Simulation summary

According to PBE, YZrSe<sub>2</sub> (No. 166) (at 6 GPa) has a calculated band-gap energy of 0.00 eV.
At the LAK level, AuAg<sub>12</sub>In<sub>3</sub> (No. 47) (+1.6% uniaxial strain along [010], other dimensions held) shows an electronic DOS in a window of about ±0.4 eV centered on the Fermi energy of 0.276 states/eV per atom.